chalcopyrite zinc silicon diarsenide, point defect Nb_Zn, Nb doping level: 6.25% by N12 → theoretical max. energy gap near E_F 0.561 eV, theoretical electronic gap between occupied and empty levels 0.095 eV; vs observed: undoped ZnSiAs2 (chalcopyrite, I-42d): band gap = 1.7 eV (298 K)
Cd₅S₂Se₄Zn in Cm, point defect Sb_Se (site 3 of 4), 1/12 substitution by DFT (r2SCAN) → theoretical max. energy gap near E_F 0.707 eV, theoretical electronic gap between occupied and empty levels 0.000 eV